gaseous Ga(allyl)2⁻ (anion of: bis(allyl)gallium) was studied in ωB97M-V//ωB97X-D3(BJ), where its multiplicity of the most stable spin state equals 1.

the decomposition of adsorbed SiH3OCH(CH2N(CH3)2)(CH3) to adsorbed dmap and SiH3 on silicon-terminated NiSi2(111) (dmap: 1-dimethylamino-2-propoxide) was studied in r²SCAN+rVV10//rev-vdW-DF2 (remark: not checked against measurements), where its reaction energy at infinite separation of the adsorbed species equals -1.15 eV.